First-principles data

When a shorted capacitor of polar (Pca21) Hf0.5Zr0.5O2 (001) between W(110) electrodes (8 cation planes thick, ordered alloy, at -2% biaxial strain, bcc W strained to fit the film, abrupt single-domain model, polarization counted from cubic fluorite) is calculated with RPBE on r2SCAN+rVV10 geometries (remark: the same calculation in r2SCAN+rVV10 missed its lab check; includes any change in the interface's bonding), the electron barrier change ΔΦn upon polarization switching (away from the electrode minus toward it) is -0.21 eV. When Fe on In's site in zinc-blende InP (F-43m) (neutral, 5 unpaired electrons, 1e20 defects/cm³) is calculated with PBEsol (partly with r2SCAN force constants) + T-matrix and Boltzmann transport (remark: the same calculation in r2SCAN missed its lab check; leaves out scattering by the defect's spin or reorientation), the phonon thermal conductivity at 300 K with mean free paths limited to 20 nm by boundary scattering is 3.64 W/m-K, the phonon thermal conductivity at 300 K with mean free paths limited to 100 nm by boundary scattering is 8.13 W/m-K and the phonon thermal conductivity at 300 K with mean free paths limited to 1000 nm by boundary scattering is 17.2 W/m-K. We ran LAK + defect scattering theory on a substitutional Cd atom in Ir (Fm-3m, #225) and found that its residual resistivity per atomic percent in the dilute limit is 4.13 μΩ cm per at.%. When gaseous InMe(NH3) (name: ammine(methyl)indium) is calculated with B2GP-PLYP-D3(BJ)//ωB97X-D3(BJ) (remark: not checked against measurements; the ion is at best metastable; a dipole-bound anion wouldn't show in this basis), the adiabatic electron affinity (anion is a weakly bound complex of fragments) is -0.09 eV. When the electron-induced dipolar dissociation of gaseous MoO2Br2 into O⁻ and MoOBr2⁺ is calculated with r2SCAN-D4//ωB97X-D3(BJ) (remark: not checked against measurements), the thermodynamic threshold (T = 0 K) is 13.61 eV. We ran scalar-relativistic r2SCAN on a free pair of neutral argon and scandium atoms (lowest electronic state found, head-on collision, by centre-of-mass energy) (remark: not checked against measurements) and found that its r_min(E = 1 eV) is 2.235 Å, its r_min(E = 3 eV) is 1.924 Å, its r_min(E = 10 eV) is 1.607 Å, its r_min(E = 30 eV) is 1.302 Å, its r_min(E = 100 eV) is 0.963 Å and its r_min(E = 300 eV) is 0.720 Å. When the etch step (*Si)SiBr3 → *SiBr + SiBr2(g) (SiBr2 leaving; once the site has reacted with 2 HBr) on H-terminated Si(100)-(2×1) (one H per dimer atom) (1.18 nm² cell) is calculated with rev-vdW-DF2//r2SCAN+rVV10 (remark: r2SCAN+rVV10 missed its lab check on desorption; may include the relief of strain in an etched pit), the reaction energy to separated products is 1.52 eV and the desorption energy of the gas-phase product is 0.43 eV. When the H-transfer step from adsorbed CH3C(CH3)NC(CH3)NC(CH2)CH2 to the Cu(111) surface, CH3C(CH3)NC(CH3)NC(CH2)CH2* → CH3C(CH2)NC(CH3)NC(CH2)CH2* + H* is calculated with harmonic transition-state theory on RPBE//rev-vdW-DF2, the log10 k_fwd (s⁻¹) at 200 °C is 2.7, the log10 k_fwd (s⁻¹) at 300 °C is 4.3, the log10 k_fwd (s⁻¹) at 400 °C is 5.5 and the common logarithm of the rate constant of the back reaction in s⁻¹ per site, at 300 °C and unit coverages is 9.4. When free-standing 1T-ZrSe2 monolayer with Te at the Se site is calculated with rev-vdW-DF2 (remark: a lower bound, as the guest's own compounds aren't counted; not checked against measurements), the neutral defect formation energy under Zr-rich conditions, with μ_Te referenced to solid Te is -1.17 eV and the neutral defect formation energy under Se-rich conditions, with μ_Te referenced to solid Te is 0.77 eV. We ran PBE0-D3(BJ)/SMD//B3LYP-D4 on the reaction of H2SO4 with In(OH)2(H2O)–OIn(OH)2(H2O) (model compound for In2O3) that cleaves the In–O linkage in aqueous solution (3 further explicit waters, etchant at 1 mol/L, its parts already together, a path on which the metal first binds the new group) (remark: this method missed its lab check; the change with temperature is unreliable; the metal has fewer neighbors than in many solids, so may react far more easily than its film; the metal may hold too few waters; ωB97M-V's barriers on metals are below measured ones; forms with a further bridge, which can be much lower, were left out) and found that its log10(k_Eyring/s⁻¹) per bond at 80 °C with 1 mol/L pre-associated etchant is 5.4 and its log10(k_Eyring/s⁻¹) per bond at 160 °C with 1 mol/L pre-associated etchant is 6.6. When the gas-phase dissociation AsH2Cl → AsHCl + H is calculated with r2SCAN-D4//ωB97X-D3(BJ) (remark: not checked against measurements), the bond dissociation energy (BDE) at 0 K is 2.85 eV. We ran HSE06 on r2SCAN geometries on an O atom (bonded to 1 In, 2 Ga and 1 Zn; 2.64 Å from the defect) at an O vacancy holding two H (charge 0; as two H on metals; the missing O was bonded to 2 Ga and 1 Zn; nearest metals Ga at 1.7 Å, Ga at 1.9 Å, Zn at 2.0 Å, Zn at 3.8 Å and In at 3.9 Å) in amorphous InGaZnO4 (a-InGaZnO4) (remark: such values missed their lab check; a learned potential made the glass) and found that its C_Q(¹⁷O) is 3.23 MHz. We ran r²SCAN on heavily Al-doped 4H-SiC (P6_3mc) with 2.78% substitution on the Si sublattice (1.3×10²¹ cm⁻³) (periodic array of neutral dopants, site beside 4 C (hexagonal), at the undoped r2SCAN lattice, site symmetry 3m, no spin-orbit coupling) (remark: not checked against measurements; another form is close in energy, and other methods may prefer it) and found that its E_VBM − EF (pristine host, rigid bands, equal hole concentration) is 0.197 eV and its rigid-band DOS at EF of the host at the same p-type carrier concentration is 1e+22 per eV per cm³. When V_O+NH near the interface of amorphous Al2O3 on amorphous InGa3Zn2O8 (0.3 Å into the amorphous InGa3Zn2O8 from interface 1) is calculated with HISS (remark: one site in one model; the passivant doesn't stay bonded at the defect; the same calculation in HSE06 missed its lab check), the thermodynamic charge-state transition energy (+2/+1) measured from the valence band top of amorphous InGa3Zn2O8 is 1.25 eV and the thermodynamic charge-state transition energy (+1/0) measured from the valence band top of amorphous InGa3Zn2O8 is 1.60 eV. We ran LDA on the tetragonal polymorph of ZrO2 (P42/nmc) with germanium replacing 18.8% of the host cations (stress-free, one quasi-random Zr26Ge6O64 cell) (remark: not checked against measurements) and found that its calculated electronic band gap (counting any defect levels) is 3.38 eV. When Y on Ga's site at the extrinsic stacking fault on (111) in GaAs (F-43m) (charge 0) is calculated with r2SCAN (VASP) (remark: not checked against measurements), the ΔE_seg (site adjacent to the fault plane, nearest position, negative = segregation favored) is -0.129 eV and the change in the fault energy per 1% of sites (of the Ga sites, estimated for a dilute random solution) is -3.8 mJ/m². When TiI4 adsorbed on amorphous SiO2 with 4.1 OH per nm² (coverage 0.69 per nm², intact) is calculated with ωB97M-V//r2SCAN+rVV10 (remark: the same calculation in r2SCAN+rVV10 missed its lab check; one small patch, and a learned potential made the glass; the surface is metastable, as it has a lower form), the ΔE_ads (negative means binding) is -0.91 eV. When gaseous ZrCpMe (name: (cyclopentadienyl)(methyl)zirconium) is calculated with ωB97M-V//ωB97X-D3(BJ) (remark: not checked against measurements; a ground state's spin is unsure), the adiabatic electron affinity (AEA) is 0.38 eV and the anion vertical detachment energy is 0.38 eV. When silicon oxidation by aqueous H2O2 in the cluster approximation (Si-Si bond of Si(SiH3)2(OH)-SiH3) (no further explicit waters, etchant at 1 mol/L, one-step oxidation) is calculated with LC-ωPBE-D3(BJ)/SMD//B3LYP-D4 (remark: this method missed its lab check; a closed shell was kept, though an open one is lower), the free energy of activation ΔG_act (25 °C, max. rise from reactants or any prior minimum) is 180.7 kJ mol⁻¹ and the log₁₀(k_TST/s⁻¹) per bond (25 °C, [etchant] = 1 M) is -18.9. We ran ωB97X-D3(BJ) on the post-reaction complex for the gas-phase ligand metathesis SnCl2 + Al(CH3)3 → Sn(CH3)Cl + Al(CH3)2Cl (singlet) and found that its Sn-Cl internuclear distance for the bond broken in going from reactants to products is 2.60 Å, its MBO(Sn–Cl) for the bond broken during the reaction is 0.50, its Al-C internuclear distance for the bond broken in going from reactants to products is 4.03 Å, its MBO(Al–C) for the bond broken during the reaction is 0.00, its Sn–C distance (bond formed in the reaction) is 2.16 Å and its Mayer bond index of the Sn-C bond that the reaction creates is 1.07. When a Zn atom (bonded to 4 O; 3.75 Å from the defect) at an O vacancy (charge 0; the missing O was bonded to 1 In and 3 Zn; nearest metals In at 1.7 Å, Zn at 1.7 Å, Zn at 1.7 Å, Zn at 2.6 Å and Zn at 3.3 Å) in amorphous In-Zn oxide (In:Zn = 1:1) is calculated with LAK on r2SCAN geometries (remark: such values missed their lab check; a learned potential made the glass), the electric quadrupole interaction constant C_Q(⁶⁷Zn) is -19.1 MHz. When the electron-induced dipolar dissociation of gaseous TiCl2Br2 into Br⁻ and TiCl2Br⁺ is calculated with PBE0-D3(BJ)//ωB97X-D3(BJ) (remark: not checked against measurements), the thermodynamic threshold (T = 0 K) is 8.76 eV. When Si replacing In in bixbyite In2O3 (on the 8a site with 6 O neighbours at a mean 2.18 Å, in the growth that favours it most, with chemical potentials relative to the elements of -3.03 eV for Si and -0.02 eV for In) is calculated with r2SCAN with HSE06 band edges (remark: not checked against measurements), the E_f(q = +1, EF = E_VBM) is -1.24 eV and the defect formation energy E^f for a mid-gap Fermi level is 0.06 eV. When an O atom (bonded to 2 In and 1 Ga; to 3 In and 1 Ga without the defect; 2.95 Å from the defect) at an O vacancy (charge +2; the missing O was bonded to 2 In and 1 Ga; nearest metals In at 2.4 Å, In at 2.5 Å, Ga at 3.0 Å, In at 3.2 Å and Ga at 3.4 Å) in amorphous indium gallium oxide with an atomic In:Ga ratio of 3:1 is calculated with LAK on r2SCAN geometries (remark: such values missed their lab check; a learned potential made the glass), the C_Q(¹⁷O) is 3.70 MHz. We ran r²SCAN on the O interstitial at a (101) twin boundary in C54-phase TiSi2 (1.24 solute atoms per nm², with a the shortest axis and c the longest) (remark: not checked against measurements) and found that its lowest segregation energy relative to the same kind of site in bulk TiSi2 (negative if bound) is -0.46 eV. We ran r2SCAN+rVV10 on Ti adatom on a free-standing 1T-PtS2 monolayer containing a single top-layer S vacancy (remark: not checked against measurements; the top is a crossing of two electronic states; a trap on the path costs more to leave; from below, a trap on the path costs more to leave; assumes that the spin changes freely) and found that its penetration barrier from above, relative to the landing site is 2.29 eV and its activation energy for passing through the sheet from below, starting from the landing site is 0.40 eV. When a layer of adsorbed CH3C(NCH3)2 on the Al/Ni-terminated NiAl(110) slab (1.64 nm² cell, Me-amd: N,N'-dimethylacetamidinate) is calculated with RPBE//rev-vdW-DF2 (remark: not checked against measurements; the surface itself rearranges; at best metastable in rev-vdW-DF2; a forced packing, past saturation), the adlayer formation energy per adsorbate at 4.9 nm⁻², from CH4(g), NH3(g) and H2(g) is 7.64 eV. We ran ωB97X-D3(BJ) on the post-reactive complex in the gas-phase reaction of Rh(CH2CHCH2)(CO)2 with HI to give RhI(CO)2 and CH3CHCH2 (singlet) and found that its entropy with respect to the infinitely separated reactants (298 K, 1 bar) is -132.0 J/(mol K) and its overall charge on the first reactant's atoms by Hirshfeld (stockholder) partitioning is 0.24 e. We ran B2GP-PLYP-D3(BJ)//ωB97X-D3(BJ) on the EI fragmentation pathway LiI + e⁻ → Li⁺ + I + 2e⁻ (gas phase) (remark: not checked against measurements) and found that its thermodynamic threshold (T = 0 K) is 8.91 eV. We ran transition-state theory on rev-vdW-DF2//r2SCAN+rVV10 on the reaction [C6H5S]* + Ru(tmm)(CO)3 → [C6H5S]Ru(tmm)(CO)2* + CO (Ru(tmm)(CO)3 = tricarbonyl(trimethylenemethane)ruthenium) at a full inhibitor layer of benzenethiol (bound by PhSH + NH2* → C6H5S* + NH3; 3.4 per nm²), less one molecule per cell, on amorphous Si3N4 with surface densities of 4.3 NH2 and 4.3 NH per nm² (1.16 nm² cell, gas at 10 Pa) (remark: not checked against measurements; its edge-sharing tetrahedra may be unusually reactive; no saddle was found; one patch of a glass that a learned potential made; the products lie above the transition state; the slab has a lower form; with estimated vibrations) and found that its log10 of the fraction of impinging molecules that react at 250 °C is -20.5. We ran optB88-vdW//rev-vdW-DF2 on an overlayer of (CH3)3CN on Si-terminated Mo3Si(110) (2.03 nm² cell) (remark: not checked against measurements) and found that its adlayer formation energy per adsorbate at 3.4 nm⁻², from CH4(g), NH3(g) and H2(g) is 2.02 eV and its adlayer formation energy per adsorbate at 3.9 nm⁻², from CH4(g), NH3(g) and H2(g) is 2.28 eV. When B20 RhSi (P2_13, #198) is calculated with r2SCAN + spin-orbit coupling + Boltzmann transport (remark: the same calculation in r2SCAN missed its lab check), the electron-phonon resistivity ρe-ph at T = 295 K is 64.8 uOhm cm, the electron-phonon resistivity ρe-ph at T = 373 K is 79.2 uOhm cm and the electron-phonon resistivity ρe-ph at T = 673 K is 114 uOhm cm.